DFT results

Within MACE-MPA-0 (machine-learned potential), TiNb₄AlC₂ [No. 187] is found to have a shear modulus (Hill average) of 54.08 GPa, a Young's modulus (Hill average) of 147.4 GPa, an elastic constant C11 of 262.0 GPa, an elastic constant C12 of 166.9 GPa, an elastic constant C13 of 115.4 GPa and an elastic constant C33 of 288.6 GPa.
Within PET-MAD-S 1.6 (machine-learned potential), TaNb₃Pt [No. 65] is found to have a shear modulus (Hill average) of 52.66 GPa, a Young's modulus (Hill average) of 141.8 GPa, a highest zone-centre vibration of the computed cell of 227.3 cm⁻¹, an energy of mixing from Ta4Pt and Nb4Pt in the Fmmm structure of -3.128 meV/atom, a Poisson's ratio (Hill average) of 0.347 and a longitudinal speed of sound in a polycrystal of 4.247 km/s.
Within MACE-MPA-0+D3(BJ) (machine-learned potential), ZrOHI [No. 166] is found to have a shear modulus (Hill average) of 19.76 GPa, a Young's modulus (Hill average) of 51.38 GPa, an elastic constant C11 of 177.8 GPa, an elastic constant C12 of 65.77 GPa, an elastic constant C13 of 1.33 GPa and an elastic constant C33 of 34.29 GPa.
Within PET-OMat-S (machine-learned potential), CaHfNb₂B₈ [No. 71] is found to have a shear modulus (Hill average) of 203.1 GPa, a Young's modulus (Hill average) of 468.8 GPa, a Poisson's ratio (Hill average) of 0.154, a longitudinal speed of sound in a polycrystal of 8.543 km/s, a transverse speed of sound in a polycrystal of 5.463 km/s and an elastic Debye temperature of 830.1 K.
Cu₂SiO₃ [No. 36] was studied in SevenNet-0 (machine-learned potential) (remark: doubtful), where its shear modulus (Hill average) equals 24.67 GPa, its Young's modulus (Hill average) equals 64.48 GPa, its Poisson's ratio (Hill average) equals 0.307, its longitudinal speed of sound in a polycrystal equals 4.647 km/s, its transverse speed of sound in a polycrystal equals 2.454 km/s and its elastic Debye temperature equals 341.2 K.
Within MACE-MPA-0 (machine-learned potential), NiAlGe [P4/nmm] is found to have a shear modulus (Hill average) of 44.72 GPa, a Young's modulus (Hill average) of 118.5 GPa, an elastic constant C11 of 176.6 GPa, an elastic constant C12 of 47.87 GPa, an elastic constant C13 of 90.93 GPa and an elastic constant C33 of 238.3 GPa.
Within PET-MAD-S 1.6 (machine-learned potential), MgCd₂WN₄ [No. 121] is found to have a shear modulus (Hill average) of 47.59 GPa, a Young's modulus (Hill average) of 126.1 GPa, an elastic constant C11 of 159.9 GPa, an elastic constant C12 of 94.86 GPa, an elastic constant C13 of 100.8 GPa and an elastic constant C33 of 171.8 GPa.
Within MACE-MPA-0 (machine-learned potential), CaLaPdAu [No. 38] is found to have a shear modulus (Hill average) of 20.85 GPa, a Young's modulus (Hill average) of 55.49 GPa, a Poisson's ratio (Hill average) of 0.330, a longitudinal speed of sound in a polycrystal of 3.262 km/s, a transverse speed of sound in a polycrystal of 1.642 km/s and an elastic Debye temperature of 185.3 K.
Within DFT (PBEsol), Na₅InO₄ [No. 12] is found to have a shear modulus (Hill average) of 24.29 GPa, a Young's modulus (Hill average) of 62.99 GPa, a highest zone-centre vibration of the computed cell of 505.1 cm⁻¹, a Poisson's ratio (Hill average) of 0.297, a longitudinal speed of sound in a polycrystal of 5.165 km/s and a transverse speed of sound in a polycrystal of 2.777 km/s.
Within PET-OMat-S+D3(BJ) (machine-learned potential), La₅NaS₈ [No. 82] is found to have a shear modulus (Hill average) of 37.77 GPa, a Young's modulus (Hill average) of 96.04 GPa, an elastic constant C11 of 132.6 GPa, an elastic constant C12 of 33.57 GPa, an elastic constant C13 of 40.63 GPa and an elastic constant C33 of 135.9 GPa.
Within PET-OMat-S (machine-learned potential), Zr₄RuAlC₂ [No. 187] is found to have a shear modulus (Hill average) of 64.81 GPa, a Young's modulus (Hill average) of 167.7 GPa, an elastic constant C11 of 233.7 GPa, an elastic constant C12 of 92.63 GPa, an elastic constant C13 of 76.23 GPa and an elastic constant C33 of 261.7 GPa.
Within PET-OMat-S (machine-learned potential), Ti4IrAg [P4/mmm] is found to have a shear modulus (Hill average) of 63.68 GPa, a Young's modulus (Hill average) of 164.8 GPa, an elastic constant C11 of 223.2 GPa, an elastic constant C12 of 73.51 GPa, an elastic constant C13 of 110.6 GPa and an elastic constant C33 of 165.8 GPa.
Within PET-OMat-S (machine-learned potential), Ta₃Cr₂ [No. 139] is found to have a shear modulus (Hill average) of 58.66 GPa, a Young's modulus (Hill average) of 160.9 GPa, an elastic constant C11 of 332.8 GPa, an elastic constant C12 of 148.6 GPa, an elastic constant C13 of 146.2 GPa and an elastic constant C33 of 333.7 GPa.
Pt₅Pd₃ [No. 166] was studied in EAM (force field), where its shear modulus (Hill average) equals 65.14 GPa, its Young's modulus (Hill average) equals 181.3 GPa, its elastic constant C11 equals 382.4 GPa, its elastic constant C12 equals 237.9 GPa, its elastic constant C13 equals 221.9 GPa and its elastic constant C33 equals 377.7 GPa.
Within PET-OMat-S+D3(BJ) (machine-learned potential), InAl₇As₅Sb₃ [No. 160] is found to have a shear modulus (Hill average) of 31.38 GPa, a Young's modulus (Hill average) of 80.39 GPa, an elastic constant C11 of 107.6 GPa, an elastic constant C12 of 38.84 GPa, an elastic constant C13 of 34.22 GPa and an elastic constant C33 of 120.5 GPa.
Within PET-OMat-S (machine-learned potential), W2CuNi [P4/mmm] is found to have a shear modulus (Hill average) of 74.10 GPa, a Young's modulus (Hill average) of 200.3 GPa, an elastic constant C11 of 278.1 GPa, an elastic constant C12 of 233.3 GPa, an elastic constant C13 of 194.9 GPa and an elastic constant C33 of 247.6 GPa.
Ba₄ZnCuO₆ [No. 12] was studied in PET-OMat-S (machine-learned potential), where its shear modulus (Hill average) equals 34.32 GPa, its Young's modulus (Hill average) equals 89.33 GPa, its Poisson's ratio (Hill average) equals 0.301, its longitudinal speed of sound in a polycrystal equals 4.504 km/s, its transverse speed of sound in a polycrystal equals 2.401 km/s and its elastic Debye temperature equals 304.7 K.
Within MACE-MPA-0 (machine-learned potential), LuInOSe₂ [No. 129] is found to have a shear modulus (Hill average) of 26.08 GPa, a Young's modulus (Hill average) of 69.38 GPa, an elastic constant C11 of 110.8 GPa, an elastic constant C12 of 35.05 GPa, an elastic constant C13 of 56.99 GPa and an elastic constant C33 of 93.02 GPa.
Within MACE-MPA-0 (machine-learned potential), CdZn₃O₄ [No. 115] is found to have a shear modulus (Hill average) of 32.33 GPa, a Young's modulus (Hill average) of 88.67 GPa, an elastic constant C11 of 176.4 GPa, an elastic constant C12 of 63.82 GPa, an elastic constant C13 of 103.2 GPa and an elastic constant C33 of 139.5 GPa.
Within PET-OMat-S (machine-learned potential), Mo₂IrNi [No. 25] is found to have a shear modulus (Hill average) of 83.71 GPa, a Young's modulus (Hill average) of 226.4 GPa, a Poisson's ratio (Hill average) of 0.353, a longitudinal speed of sound in a polycrystal of 5.320 km/s, a transverse speed of sound in a polycrystal of 2.538 km/s and an elastic Debye temperature of 351.4 K.
Zr₆SnSi [No. 200] was studied in SevenNet-l3i5 (machine-learned potential), where its shear modulus (Hill average) equals 42.91 GPa, its Young's modulus (Hill average) equals 115.8 GPa, its highest zone-centre vibration of the computed cell equals 245.3 cm⁻¹, its energy of mixing from Zr3Si and Zr3Sn in the Pm-3n structure equals 5.246 meV/atom, its Poisson's ratio (Hill average) equals 0.349 and its longitudinal speed of sound in a polycrystal equals 5.185 km/s.
Within PET-OMAD-S (machine-learned potential), Mo₂GeSi₃ [No. 129] is found to have a shear modulus (Hill average) of 150.2 GPa, a Young's modulus (Hill average) of 358.3 GPa, an elastic constant C11 of 402.3 GPa, an elastic constant C12 of 64.67 GPa, an elastic constant C13 of 93.80 GPa and an elastic constant C33 of 445.0 GPa.
Within DFT (PBEsol), B₈P₅Sb₃ [No. 6] is found to have a shear modulus (Hill average) of 123.7 GPa, a Young's modulus (Hill average) of 286.7 GPa, a Poisson's ratio (Hill average) of 0.159, a Vickers hardness (empirical estimate) of 18.68 GPa, a longitudinal speed of sound in a polycrystal of 8.141 km/s and a transverse speed of sound in a polycrystal of 5.185 km/s.
Within r2SCAN meta-GGA, MgCd₂S₃ [No. 164] is found to have a shear modulus (Hill average) of 42.50 GPa, a Young's modulus (Hill average) of 108.7 GPa, an elastic constant C11 of 139.2 GPa, an elastic constant C12 of 52.03 GPa and an elastic constant C13 of 53.35 GPa.